Computed values

1. reaction Ru(EtCp)2(g) + 37 O3(g) → Ru(s) + 14 CO2(g) + 37 O2(g) + 9 H2O(g): optB88-vdW//rev-vdW-DF2 (remark: this method missed its lab check, putting depositions too far uphill) electronic energy of reaction -126.61 eV, ΔG at 200 °C with each gas at 1 bar -141.29 eV, ΔG at 300 °C with each gas at 1 bar -144.48 eV, ΔG at 400 °C with each gas at 1 bar -147.59 eV
2. reaction Mo(acac)3(g) + 3/4 NH3(g) → Mo(s) + 3 CH3CHO(g) + 21/8 C2H4(g) + 3/4 HCN(g) + 3 CO(g), acac: acetylacetonate: rev-vdW-DF2 (remark: this method missed its lab check, putting depositions too far uphill) electronic energy of reaction 8.94 eV, ΔG at 200 °C with each gas at 1 bar 2.18 eV, ΔG at 300 °C with each gas at 1 bar 0.92 eV, ΔG at 400 °C with each gas at 1 bar -0.33 eV